Computed values

With PBEsol, we obtain for TiC/2.1 nm HfO₂/0.5 nm SiO₂ (O-plane vacancies: 3, contact-plane vacancies: 4, 2nd plane: 2 O) an ideal work of separation of 9.42 J/m^2.